First-principles data

[HSE06-D3(BJ)//r2SCAN+rVV10] adsorbate-free Si(001)-(2×1), reaction B2H6(g) → BH3* + BH3* (dissociative adsorption; the two halves go to opposite ends of two neighbouring dimers) at whichever two nearby dimer atoms give the lowest path (bare Si and bare Si), 2.36 nm² supercell (remark: not checked against measurements): E_ads of the unreacted molecule (negative = bound) = -0.49 eV, reaction energy from separated reactants to product = -1.12 eV, reaction energy relative to the separated reactants, product at the best site found = -1.31 eV
[r2SCAN+rVV10//rev-vdW-DF2] *RhCl(CO)2 + *Al → *Rh(CO)2 + *AlCl on Rh(111) (remark: the same calculation in rev-vdW-DF2 missed its lab check; the saddle is only one stage's, and another may be higher; DFT didn't follow the whole path; the slab's lower magnetic state isn't used): ΔE‡ from the separately adsorbed reactants = 0.35 eV
[DFT (r2SCAN)] Al2Cu (space group I4/mcm), one Cl atom captured by the Al monovacancy, Cl coordinated by 4 Al and 2 Cu (remark: rough, from a coarse k-mesh): relaxation volume = 14.2 Å³
[ωB97M(2) with measured sublimation enthalpies] reaction Mo(CH2CHCH2)Cp(CO)2(g) + 8 NH3(g) → Mo(s) + 8 HCN(g) + 2 CO(g) + 13 H2(g) (remark: the same calculation in ωB97M-V missed its lab check): reaction enthalpy at 298 K = 14.61 eV
[HSE06 on r2SCAN+rVV10 geometries] polar orthorhombic (Pca21) ZrO2 with Sc on 6.25% of the cation sites and compensating vacancies on 1.56% of the O sites, (001) film at 0% biaxial strain, one quasi-random Zr30Sc2O63 cell, uniform polarization reversal with the polar and spacer layers swapping roles (remark: not checked against measurements): activation barrier for ferroelectric switching = 34.5 meV per formula unit
[RPBE + a wind-force scattering model] RuSi (space group Pm-3m), vacancy-mediated Si self-diffusion jump, 2.91 Å hop along (1, 0, 0) in fractional coordinates (remark: the same calculation in r2SCAN missed its lab check; the calculated sign isn't robust; its sign is often wrong in transition metals): electron-wind coefficient K = Z*_wind ρ for current along the jump (negative for a push along the electron flow) = 3 μΩ·cm
[ωB97M-V//ωB97X-D3(BJ)] gas-phase dissociative electron attachment e⁻ + AlF3(py) → AlF2(py)⁻ + F, py: pyridine (remark: not checked against measurements; a ground state's spin is unsure; spin-contaminated): thermodynamic threshold energy at 0 K = 6.20 eV
[r2SCAN+rVV10] OH adsorbed on hydroxylated monoclinic HfO2(-111), with 2.3 terminal OH, 2.3 bridging OH and 2.3 H2O per nm², non-dissociative adsorption, θ = 0.76 nm⁻²: closest bonding distance of adsorbate O to surface Hf = 2.14 Å, closest H···O hydrogen-bonding contact, surface O-H as donor = 2.03 Å, largest change in O–H bond distance upon adsorption = -0.006 Å
[transition-state theory on rev-vdW-DF2 on r2SCAN+rVV10 geometries] vitreous Ta2O5, one H2O molecule (remark: not checked against measurements; a learned potential made the glass; may hold only below about 10^-4 Pa; for the intact gas, which may also react with the glass; uncertain by an order of magnitude or more; a real film may be far more permeable; in some cells a lower path may be missing, or the top is approximate, as no saddle converged, or the gas reacts beyond the saddle, or one of the path's saddles is unconfirmed, so the barrier may be too low): log10 permeability in mol/(m s Pa) at 25 °C (dilute-gas limit, median of 5 cells) = -36.8
[RPBE ΔSCF on r2SCAN+rVV10 geometries] bare (0001)-oriented ruthenium surface, In atom (in C2H6In; bonded to 2 C, and to 3 Ru of the surface) of the adsorbed product of the step InMe3 → InMe2* + Me*, areal coverage of 0.99 per square nanometer (remark: not checked against measurements; the product may have lower forms): core-level In 3d5/2 binding-energy shift (relative to In bonded to 3 C in gaseous InMe3, after adding the adsorbate-free surface's work function) = -2.07 eV
[RPBE//r2SCAN+rVV10] Si0.5Ge0.5(100)-(2×1), one H per dimer atom, with 4.9 HF nm⁻² adsorbed, removal of one surface atom as GeF4(g), 1.23 nm² supercell (remark: not checked against measurements; a rebuilt layer, which a real surface needn't reach; an upper bound; one random arrangement of the alloy): E_rem, lowest value among the sites found, any ligands sourced from the surface = 4.00 eV
[DD-r2SCAN] zinc-blende InP (space group F-43m), O on P's site next to O on P's site, in its lowest form at each charge: minimum eigenvalue of the elastic dipole tensor P(q = +2), electron chemical potential at the VBM (positive for a defect that expands the host) = -14.3 eV, middle of the three eigenvalues of the elastic dipole P, charge state q = +2, Fermi level pinned at the VBM, P > 0 for expansion = -10.1 eV, largest elastic dipole eigenvalue at charge +2, Fermi energy at the valence-band maximum (positive if the lattice expands) = -3.7 eV
[rev-vdW-DF2] I2Mo (space group Cmce) (remark: on a k-mesh that can miss the band edges): computed energy band gap = 1.67 eV
[TASK on r2SCAN geometries] InGaZnO4 (space group R3m) with 4% Ti substitution on the Ga sublattice (4.9×10²⁰ cm⁻³), crystal with separate Ga and Zn layers, neutral dopants in a periodic supercell, undoped r2SCAN lattice parameters, without SOC (remark: not checked against measurements): rms electron–defect scattering matrix element of the dopant multiplied by supercell volume Ω, for q = 0.50 Å⁻¹ at 0.80 eV from the conduction band edge = 39 eV Å³
[harmonic transition-state theory on r2SCAN+rVV10//rev-vdW-DF2] reaction chain-C6* → 2 CCC* on Si-terminated tetragonal WSi2(112), chain-C6: a chain of bare carbon atoms (remark: the same calculation in rev-vdW-DF2 missed its lab check on barriers): base-10 logarithm of the forward reaction rate constant in s⁻¹ at 200 °C = -14.5, base-10 logarithm of the forward reaction rate constant in s⁻¹ at 300 °C = -9.5, base-10 logarithm of the forward reaction rate constant in s⁻¹ at 400 °C = -6.0
[r2SCAN on HSE06 geometries] rutile GeO2 (space group P4_2/mnm), complex of a nitrogen substitutional on oxygen and hydrogen at an interstitial site, charge +1, spin 1/2, about Cs symmetry, nucleus: H with 1 O at 0.99 Å, part of the defect, 2.85 Å from the atom with the most spin: isotropic hyperfine constant a of the ¹H nucleus = 1.04 MHz, axial component b of the ¹H hyperfine tensor (with A∥ = a + 2b) = 2.86 MHz, N↑ − N↓ in the atom's Voronoi cell = 0.000 electrons
[r2SCAN ΔSCF on r2SCAN+rVV10 geometries] α-cristobalite SiO2(101) with OSiMe3 and OH coverages of 2.4 and 2.4 nm⁻², C atom (in C5H10O2; bonded to 3 H and C; one of 3 alike) of reacted tBuCOOH (turned into C6H13O2 (with CH3 from the slab, on Si)), areal coverage of 0.61 per square nanometer (remark: its lab check passed, but had no case like this; one of several forms of this termination; other products may be lower): C 1s core-level binding energy (CLBE, from the surface's pre-adsorption vacuum level, aligned to one measured peak) = 289.85 eV
[r2SCAN with semicore states] non-crystalline InGaZnO4 formed by cooling at 270 kelvin per picosecond, In atom (bonded to 6 O at 2.12 to 2.46 Å), pristine structure from quench run 6 (remark: such values missed their lab check, which had only other elements; a learned potential made the glass): indium-115 quadrupolar coupling C_Q = 249 MHz
[r2SCAN+rVV10//rev-vdW-DF2] reaction EtCpH* → (EtCp)* + H* on Co/Si-terminated CoSi2(110), EtCpH: 1-ethylcyclopentadiene (remark: the same calculation in rev-vdW-DF2 missed its lab check): forward activation barrier from the adsorbed reactant = 0.79 eV, transition-state level on the energy profile, with the gas-phase reactant as zero = -1.14 eV
[DFT (PBEsol)] tetragonal-phase ZrO2 with space group P42/nmc, 0% biaxial strain relative to the polar phase's (111) plane, lowest-energy orientation for this phase (remark: not checked against measurements): shortest axis of the pseudocubic unit cell = 5.068 Å, b_pc (a_pc ≤ b_pc ≤ c_pc) = 5.070 Å, longest pseudocubic lattice parameter = 5.192 Å
[HSE06 (partly with r2SCAN force constants) + T-matrix and Boltzmann transport] β-Ga2O3, hafnium substitutional on gallium, octahedrally coordinated Ga site, q = +1, defect density 1e20 cm⁻³, without phonon-carrier scattering (remark: the same calculation in r2SCAN missed its lab check on dopants that give free carriers; the defect's scattering is probably a little low; the longest shear waves are probably too slow): average phonon-defect scattering rate at 1 THz due to force-constant changes only = 0.072 ns⁻¹
[DD-r2SCAN] sinoite (N2OSi2), hydrogen at an interstitial site, lowest-energy structure taken separately for each charge (remark: not checked against measurements): ε(-1/+1) − E_v = 4.72 eV, pressure coefficient of the (+1/-1) transition level relative to the valence band maximum = 28 meV/GPa, pressure derivative of the (+1/-1) level depth below the conduction-band minimum = 36 meV/GPa
[r2SCAN on HSE06 geometries] c-BN, carbon substitutional on boron, charge 0, spin 1/2, about C3v symmetry, nucleus: N with 1 C at 1.46 Å and 3 B at 1.56 to 1.60 Å, 1.46 Å from the atom with the most spin, mean of 3 alike (remark: this charge is never the stable one): quadrupolar coupling constant C_Q for nitrogen-14 = 2.39 MHz, N↑ − N↓ in the atom's Voronoi cell = 0.002 electrons
[r2SCAN+rVV10] single Sr adatom on freestanding graphene with a four-atom hole (one C and its three neighbours) passivated by one H per rim atom (6 rim atoms) (remark: this method missed its lab check): adsorption energy at the most stable site, relative to the isolated atom (positive = bound) = 2.55 eV, energy at the top of the pass-through barrier, relative to the atom far from the sheet = -1.64 eV, most favorable site energy measured from bulk strontium = -0.58 eV, transition-state energy for passing through the sheet, relative to bulk Sr = 0.33 eV, energy of the lowest-energy site referenced to the adatom on the pristine sheet = -1.30 eV, ΔE_TS for passing through the sheet (ref. adatom on pristine sheet) = -0.39 eV